[rev-vdW-DF2//r2SCAN+rVV10] hydroxylated α-Al₂O₃(0001) with 15.3 bridging OH/nm², reaction O-H* + (O)2ZrCl2* → (O)3ZrCl* + HCl (later ligand exchange; following O-H* + ZrCl4 → O-ZrCl3* + HCl and then O-H* + O-ZrCl3* → (O)2ZrCl2* + HCl; the grafted Zr is bonded to two O and one OH of the surface), 1.37 nm² surface cell (remark: r2SCAN+rVV10 missed its lab check on barriers; a higher saddle may lie on the way; other bonds change too; the products lie above the transition state; the saddle covers only part of the step): reaction barrier = 1.12 eV, effective energy barrier including the desorption step (largest climb from any state to any later state) = 1.42 eV
[HSE06-D3(BJ)//r2SCAN+rVV10 with a ωB97M-V cluster correction] α-cristobalite SiO2(101) with 4.9 F per nm², etch step (*O)SiF3 + HF(g) + NH3(g) → *OH + NH3(g) + SiF4(g) (HF breaking the last Si-O back bond, with NH3 as the proton's relay; once the site has reacted with 2 HF), 1.63 nm² cell (remark: r2SCAN+rVV10 missed its lab check on barriers; a barrierless path may exist; a higher saddle may lie on the way; the saddle covers only a later part of the step): activation energy relative to the start of the reaction path = 0.49 eV, E(TS) − E(separated reactants) = -1.15 eV, overall Ea (max. rise from any state to a later one, incl. desorption) = 1.47 eV
[r2SCAN+rVV10] β-Si₃N₄(0001) with 6.0 Si-H and 6.0 NH per 100 Å², etch step (*N)2(*NH)SiH + HF(g) + NH3(g) → (*N)2SiHF···*NH2 + NH3(g) (HF adding across the Si-N back bond (to *NH), with NH3 as the proton's relay), 1.50 nm² surface cell (remark: this method missed its lab check on barriers): E(TS) − E(adsorbed reactants) = 1.08 eV, E(TS) − E(separated reactants) = -0.13 eV, reverse activation energy relative to the adsorbed products = 0.14 eV, overall Ea (max. rise from any state to a later one, incl. desorption) = 1.19 eV
[ωB97M-V//r2SCAN+rVV10] hydroxylated monoclinic HfO2(-111), with 2.3 terminal OH and 2.3 bridging OH per nm², reaction O-H* + O-Sn(NMe2)3* → (O)2Sn(NMe2)2* + HNMe2 (later ligand exchange; following O-H* + Sn(NMe2)4 → O-Sn(NMe2)3* + HNMe2; the grafted Sn is bonded to two O of the surface), 1.31 nm² cell (remark: r2SCAN+rVV10 missed its lab check on barriers): reaction barrier = 1.50 eV, reverse activation energy from the adsorbed products = 0.60 eV